First-principles data

With r²SCAN, we obtain for a (100) film of VTaC2 (about 13 Å thick, with Cr for the outermost V) (remark: doubtful) a calculated band gap E_g of 0.00 eV.
With optPBE-vdW, we obtain for a neutral lanthanum-on-gold antisite in tetragonal La2AuGe (P4/mmm) (32-atom cell, from the pure elements) (remark: doubtful: it includes the strain energy of another functional's geometry) a ΔE_f of 2.75 eV.